DFT (PBEsol) predicts that ordered Ba0.5Sr0.5Cl2 (space group P4/mmm, no. 123) has a calculated energy gap of 5.1 eV. r2SCAN meta-GGA predicts that Ti2TaAlIr4Ru8 (space group Fmm2) has a DOS within ~0.4 eV of EF of 1.009 states/eV per atom.